Ag₉In₂Sn (P2/m), Li substituting for Ag (site 4 of 4), 1 of 18 replaced by r2SCAN → average DOS within approximately ±0.4 eV of the Fermi level 0.280 states/eV per atom
MnAs (Pnma) by AM05 → net spin moment 0.8 μB per atom [experiment: MnAs (phase not stated): saturation moment per atom 1.7 μB (extrapolated to 50 at.% As and 0 K)]
ordered Zn₀.₁Cd₀.₁Hg₀.₈S (C222) by HSE06 → calculated E_gap 0.7 eV
MgF₂ (Imma), neutral F vacancy defect (3-fold site), fluorine-rich, 24 atoms/cell by PBE → formation energy 6.6 eV
natisite-type Li₂TiSiO₅, neutral Li-on-Ti antisite defect, simulation box of 36 atoms by B3LYP → calculated largest eigenvalue gap in the neighborhood of the Fermi level 3.876 eV, calculated gap between the highest occupied and lowest unoccupied levels 0.883 eV, total spin magnetic moment of the cell 2.999 μ_B, maximum site-projected spin moment 1.229 μ_B
SiZrO₄ (I4̄m2), Ta substituting for Zr, biaxially strained by -3.6% in the ordered crystal's own (001) plane, 1 out of 5 by PBE (remark: doubtful) → maximum site-projected spin moment 0.448 μ_B
molybdomenite (PbSeO₃), freestanding sheet, 2-layer by HSE06@PBE → calculated E_gap 4.4 eV [experiment: bulk PbSeO3 (P21/m): band gap 3.17 eV]
CdZn₅ (P6̄m2), neutral Cd vacancy defect, cadmium-rich, 24 atoms/cell by LDA (remark: doubtful: it includes the strain energy of another functional's geometry) → formation energy 0.8 eV
BaCuCoAs₂ (I4̄m2) by PBE → unit-cell edge length a 4.129 angstrom, length of lattice vector c 12.19 angstrom, density 6.548 g/cm³, ⟨d_NN⟩ 2.611 angstrom, shortest interatomic contact 2.405 angstrom
zinc blende CdTe, (110) facet, film thickness 6.8 Å by LDA → ⟨d_NN⟩ 2.743 angstrom, distance between the top and bottom atomic planes of the slab 4.929 angstrom, shortest interatomic contact 2.731 angstrom
Ga₃PAsSb (Imm2) by PET-OMAD-S (machine-learned potential) → isotropic shear modulus μ (Hill approximation) 35.13 GPa, Hill Young's modulus E_H 88.88 GPa, ν (Hill average) 0.265, Vickers hardness (empirical model) 5.305 GPa, polycrystalline longitudinal sound velocity 4.628 km s⁻¹, speed of sound (shear waves, polycrystal) 2.617 km s⁻¹
rock-salt ZrN (Fm-3m), (001) surface, 6.8 Å film by WC (remark: doubtful: it includes the strain energy of another functional's geometry) → E_surf 1.6 J m⁻²
ordered Ge₀.₅Si₀.₅O₂ (P2₁/c), (010) facet, film thickness 6.6 Å by PBE0+D3(BJ) → electron affinity 4.8 eV
diamond-cubic Ge (Fd3̄m), (111) facet, 13.1 Å film with H-terminated surfaces by PBEsol → E_vac − E_VBM 4.4 eV
ordered TiPtSi₀.₅Ge₀.₅ (P4̄m2) by r2SCAN (remark: doubtful) → ε(0) 22
ferroelectric LiNbO3 (R3c), (11-20) surface, 5.1 Å film by vdW-DF-cx → electron affinity 2.8 eV [experiment: LiNbO3 (R3c): electron affinity 1.5 eV]
ScSbSeTe₂, Hg substituting for Sb in a sheet, 1 of 7 replaced by PBEsol (remark: doubtful) → WF 4.9 eV
ordered GaAs₀.₅Sb₀.₅ (R3m) by LDA → average DOS within approximately ±0.4 eV of the Fermi level 0.052 states/eV per atom
rock salt KCl by HSE06 → calculated E_g^dir 6.657 eV [experiment: band gap 8.4 eV (rocksalt)]
SiGe3N4O2 (P1) by PBE → electron effective mass m* 0.37 m_0
TiBr₂Cl₂ (P2) by PBE+D3(BJ) → average Cl nearest-neighbor distance 2.282 angstrom, average Br nearest-neighbor distance 2.427 angstrom
GaAl₂PAs₂ (I4̄m2), (100) facet, film thickness 8.0 Å by RPBE → E_vac − E_VBM 5.2 eV
HfZrSe4 (P-3m1), neutral Zr vacancy, 36-atom cell, from the pure elements by PBE+D3(BJ) → formation energy 7.4 eV
B₅P₃As₂ (Imm2), S substituting for P (site 2 of 2), 1 of 9 replaced by GFN1-xTB (tight binding) (remark: doubtful: this method may have relaxed the cell to another structure than the given one) → calculated largest eigenvalue gap in the neighborhood of the Fermi level 1.444 eV